Simulation summary

crystal & system & functional & remark & result \\
\hline
isolated neutral Ni–Ba atom pair & energies in the center-of-mass system, collision at zero impact parameter, lowest state found & scalar-relativistic CCSD(T) & not checked against measurements & distance of closest approach (at 1000 eV) 0.636 Å; distance of closest approach (at 3000 eV) 0.4557 Å \\
isolated neutral F–Cd atom pair & energies in the center-of-mass system, collision at zero impact parameter, lowest state found & scalar-relativistic ωB97M-V & not checked against measurements & distance of closest approach (at 1000 eV) 0.4767 Å; distance of closest approach (at 3000 eV) 0.3103 Å \\
an isolated pair of neutral Ge and Tl atoms & lowest electronic state found, head-on collision, by centre-of-mass energy & scalar-relativistic Hartree-Fock & not checked against measurements; lacks spin-orbit coupling, which matters here & distance of closest approach (at 1 eV) 2.116 Å; distance of closest approach (at 3 eV) 1.970 Å; distance of closest approach (at 10 eV) 1.722 Å; distance of closest approach (at 30 eV) 1.452 Å; distance of closest approach (at 100 eV) 1.173 Å \\
an isolated pair of neutral F and As atoms & lowest electronic state found, head-on collision, by centre-of-mass energy & scalar-relativistic r²SCAN & not checked against measurements & distance of closest approach (at 1000 eV) 0.4192 Å; distance of closest approach (at 3000 eV) 0.2735 Å \\
isolated neutral Se–Xe atom pair & energies in the center-of-mass system, collision at zero impact parameter, lowest state found & scalar-relativistic PBE0 & not checked against measurements & distance of closest approach (at 1000 eV) 0.681 Å; distance of closest approach (at 3000 eV) 0.478 Å \\
isolated neutral Al–Ta atom pair & energies in the center-of-mass system, collision at zero impact parameter, lowest state found & scalar-relativistic CCSD(T) & not checked against measurements; lacks spin-orbit coupling, which matters here; less sure, as one determinant describes the pair poorly & distance of closest approach (at 1 eV) 1.953 Å; distance of closest approach (at 3 eV) 1.811 Å \\
an isolated pair of neutral Rb and Xe atoms & lowest electronic state found, head-on collision, by centre-of-mass energy & scalar-relativistic PBE0 & not checked against measurements & distance of closest approach (at 1000 eV) 0.701 Å; distance of closest approach (at 3000 eV) 0.4919 Å \\
an isolated pair of neutral O and In atoms & lowest electronic state found, head-on collision, by centre-of-mass energy & scalar-relativistic Hartree-Fock & not checked against measurements & distance of closest approach (at 1000 eV) 0.4641 Å; distance of closest approach (at 3000 eV) 0.2996 Å \\
isolated neutral O–Pb atom pair & energies in the center-of-mass system, collision at zero impact parameter, lowest state found & scalar-relativistic CCSD(T) & not checked against measurements; lacks spin-orbit coupling, which matters here & distance of closest approach (at 1 eV) 1.494 Å; distance of closest approach (at 3 eV) 1.451 Å; distance of closest approach (at 10 eV) 1.346 Å; distance of closest approach (at 30 eV) 1.187 Å; distance of closest approach (at 100 eV) 0.952 Å \\
isolated neutral Na–I atom pair & energies in the center-of-mass system, collision at zero impact parameter, lowest state found & scalar-relativistic CCSD(T) & not checked against measurements & distance of closest approach (at 1000 eV) 0.521 Å; distance of closest approach (at 3000 eV) 0.3482 Å \\
isolated neutral Be–Tl atom pair & energies in the center-of-mass system, collision at zero impact parameter, lowest state found & scalar-relativistic LDA & not checked against measurements & distance of closest approach (at 1000 eV) 0.4029 Å; distance of closest approach (at 3000 eV) 0.2577 Å \\
isolated neutral B–Al atom pair & energies in the center-of-mass system, collision at zero impact parameter, lowest state found & scalar-relativistic CCSD(T) & not checked against measurements & distance of closest approach (at 1 eV) 1.542 Å; distance of closest approach (at 3 eV) 1.439 Å; distance of closest approach (at 10 eV) 1.234 Å; distance of closest approach (at 30 eV) 0.942 Å; distance of closest approach (at 100 eV) 0.641 Å; distance of closest approach (at 300 eV) 0.440 Å \\
isolated neutral Cr–Tl atom pair & energies in the center-of-mass system, collision at zero impact parameter, lowest state found & scalar-relativistic MP2 & not checked against measurements; lacks spin-orbit coupling, which matters here & distance of closest approach (at 1 eV) 2.134 Å; distance of closest approach (at 3 eV) 1.978 Å; distance of closest approach (at 10 eV) 1.722 Å; distance of closest approach (at 100 eV) 1.145 Å \\
isolated neutral Mn–Cs atom pair & energies in the center-of-mass system, collision at zero impact parameter, lowest state found & scalar-relativistic CCSD(T) & not checked against measurements & distance of closest approach (at 1 eV) 2.851 Å; distance of closest approach (at 30 eV) 1.426 Å; distance of closest approach (at 100 eV) 1.119 Å; distance of closest approach (at 300 eV) 0.871 Å; distance of closest approach (at 1000 eV) 0.621 Å; distance of closest approach (at 3000 eV) 0.4453 Å \\
isolated neutral Cl–Hf atom pair & energies in the center-of-mass system, collision at zero impact parameter, lowest state found & scalar-relativistic CCSD(T) & not checked against measurements & distance of closest approach (at 300 eV) 0.819 Å; distance of closest approach (at 1000 eV) 0.583 Å \\
an isolated pair of neutral Al and Sc atoms & lowest electronic state found, head-on collision, by centre-of-mass energy & scalar-relativistic CCSD(T) & not checked against measurements & distance of closest approach (at 1000 eV) 0.4266 Å; distance of closest approach (at 3000 eV) 0.2689 Å \\
isolated neutral Si–Rh atom pair & energies in the center-of-mass system, collision at zero impact parameter, lowest state found & scalar-relativistic CCSD(T) & not checked against measurements & distance of closest approach (at 1 eV) 1.577 Å; distance of closest approach (at 3 eV) 1.522 Å; distance of closest approach (at 10 eV) 1.397 Å; distance of closest approach (at 30 eV) 1.222 Å; distance of closest approach (at 100 eV) 0.993 Å; distance of closest approach (at 300 eV) 0.765 Å \\
isolated neutral Ne–Cd atom pair & energies in the center-of-mass system, collision at zero impact parameter, lowest state found & scalar-relativistic PBE0 & not checked against measurements & distance of closest approach (at 1000 eV) 0.4922 Å; distance of closest approach (at 3000 eV) 0.3231 Å \\
isolated neutral Li–F atom pair & energies in the center-of-mass system, collision at zero impact parameter, lowest state found & scalar-relativistic Hartree-Fock & not checked against measurements & distance of closest approach (at 1000 eV) 0.1644 Å; distance of closest approach (at 3000 eV) 0.0811 Å \\
isolated neutral Nb–Lu atom pair & energies in the center-of-mass system, collision at zero impact parameter, lowest state found & scalar-relativistic LDA & not checked against measurements & distance of closest approach (at 1 eV) 1.784 Å; distance of closest approach (at 3 eV) 1.713 Å; distance of closest approach (at 10 eV) 1.572 Å; distance of closest approach (at 30 eV) 1.390 Å; distance of closest approach (at 100 eV) 1.147 Å; distance of closest approach (at 300 eV) 0.926 Å \\
isolated neutral Sn–Te atom pair & energies in the center-of-mass system, collision at zero impact parameter, lowest state found & scalar-relativistic ωB97M-V & not checked against measurements & distance of closest approach (at 1 eV) 1.979 Å; distance of closest approach (at 3 eV) 1.910 Å; distance of closest approach (at 10 eV) 1.755 Å; distance of closest approach (at 30 eV) 1.535 Å; distance of closest approach (at 100 eV) 1.251 Å; distance of closest approach (at 300 eV) 1.001 Å \\
an isolated pair of neutral Ir and Hg atoms & lowest electronic state found, head-on collision, by centre-of-mass energy & scalar-relativistic CCSD(T) & not checked against measurements; lacks spin-orbit coupling, which matters here; less sure, as one determinant describes the pair poorly & distance of closest approach (at 3 eV) 2.057 Å; distance of closest approach (at 10 eV) 1.821 Å; distance of closest approach (at 100 eV) 1.287 Å \\
isolated neutral Rh–La atom pair & energies in the center-of-mass system, collision at zero impact parameter, lowest state found & scalar-relativistic CCSD(T) & not checked against measurements & distance of closest approach (at 100 eV) 1.187 Å; distance of closest approach (at 300 eV) 0.969 Å \\
isolated neutral Al–Cs atom pair & energies in the center-of-mass system, collision at zero impact parameter, lowest state found & scalar-relativistic r²SCAN & not checked against measurements & distance of closest approach (at 1000 eV) 0.554 Å; distance of closest approach (at 3000 eV) 0.3707 Å \\
isolated neutral H–F atom pair & energies in the center-of-mass system, collision at zero impact parameter, lowest state found & scalar-relativistic PBE0 & not checked against measurements & distance of closest approach (at 1000 eV) 0.0823 Å \\
isolated neutral Rh–Hf atom pair & energies in the center-of-mass system, collision at zero impact parameter, lowest state found & scalar-relativistic r²SCAN & not checked against measurements & distance of closest approach (at 300 eV) 0.935 Å; distance of closest approach (at 1000 eV) 0.713 Å; distance of closest approach (at 3000 eV) 0.526 Å \\
an isolated pair of neutral Rb and Pt atoms & lowest electronic state found, head-on collision, by centre-of-mass energy & scalar-relativistic CCSD(T) & not checked against measurements & distance of closest approach (at 300 eV) 0.950 Å; distance of closest approach (at 1000 eV) 0.707 Å; distance of closest approach (at 3000 eV) 0.518 Å \\
isolated neutral Li–Bi atom pair & energies in the center-of-mass system, collision at zero impact parameter, lowest state found & scalar-relativistic Hartree-Fock & not checked against measurements; lacks spin-orbit coupling, which matters here & distance of closest approach (at 1 eV) 2.062 Å; distance of closest approach (at 3 eV) 1.809 Å; distance of closest approach (at 10 eV) 1.446 Å; distance of closest approach (at 30 eV) 1.109 Å; distance of closest approach (at 100 eV) 0.813 Å \\
an isolated pair of neutral In and I atoms & lowest electronic state found, head-on collision, by centre-of-mass energy & scalar-relativistic ωB97M-V & not checked against measurements & distance of closest approach (at 1 eV) 2.055 Å; distance of closest approach (at 3 eV) 1.970 Å; distance of closest approach (at 10 eV) 1.789 Å; distance of closest approach (at 30 eV) 1.547 Å; distance of closest approach (at 100 eV) 1.253 Å; distance of closest approach (at 300 eV) 1.001 Å \\
an isolated pair of neutral Ne and Mn atoms & lowest electronic state found, head-on collision, by centre-of-mass energy & scalar-relativistic CCSD(T) & not checked against measurements & distance of closest approach (at 1000 eV) 0.4031 Å; distance of closest approach (at 3000 eV) 0.2541 Å \\
isolated neutral In–Sn atom pair & energies in the center-of-mass system, collision at zero impact parameter, lowest state found & scalar-relativistic MP2 & not checked against measurements & distance of closest approach (at 1 eV) 2.099 Å; distance of closest approach (at 3 eV) 1.969 Å; distance of closest approach (at 10 eV) 1.750 Å; distance of closest approach (at 30 eV) 1.507 Å; distance of closest approach (at 100 eV) 1.234 Å \\
isolated neutral Cu–Y atom pair & energies in the center-of-mass system, collision at zero impact parameter, lowest state found & scalar-relativistic Hartree-Fock & not checked against measurements & distance of closest approach (at 3 eV) 1.966 Å; distance of closest approach (at 10 eV) 1.584 Å; distance of closest approach (at 30 eV) 1.305 Å; distance of closest approach (at 100 eV) 1.031 Å; distance of closest approach (at 300 eV) 0.807 Å; distance of closest approach (at 1000 eV) 0.603 Å \\